DFT results

trigonal ordered Mg<sub>0.5</sub>Hg<sub>0.5</sub>O in P3m1 was studied in PET-OMat-S (machine-learned potential), where its shear modulus (Hill average) equals 30.46 GPa, its Young's modulus (Hill average) equals 82.08 GPa, its elastic constant C11 equals 118.3 GPa, its elastic constant C12 equals 70.27 GPa, its elastic constant C13 equals 59.05 GPa and its elastic constant C33 equals 212.5 GPa. Within DFT (PBEsol), trigonal Y<sub>2</sub>InN<sub>3</sub> in P-3m1 (under an applied pressure of 10 GPa) is found to have a volume of 13.0 Å³/atom.